[MACE-MPA-0 (machine-learned potential)] La4AlGa3 (Cm): highest Gamma-point phonon wavenumber of the calculated cell = 213.1 cm^-1
[hybrid DFT (HSE06)] Sr4OSe3 (R-3m): theoretical band gap = 3.02 eV